WC gives tetragonal ordered Ba0.5Ca0.5MnBi2 [#99] (remark: not the ground state) a net magnetization of 0.97 μB per atom. r2SCAN gives cubic F12 Mn3 Rb4 Zn1 [#229] a net magnetization of 0.25 μB per atom. r2SCAN gives cubic chromium dihydride [#225] (remark: not the ground state; doubtful) a net magnetization of 1.06 μB per atom. AM05 gives cubic Ag1 Ge1 Mn1 Pt1 [#216] a net magnetization of 1.03 μB per atom. revPBE gives TiNbO4 [R-3m] a net magnetization of 0.17 μB per atom. PBEsol gives SrCaRu2O6 [Imm2] a net magnetization of 0.35 μB per atom. LDA predicts that hübnerite (manganese(II) tungstate) (spins ferromagnetic) has a net magnetization of 0.83 μB per atom. r2SCAN gives TaCo2 [Fd-3m] a net magnetization of 1.01 μB per atom.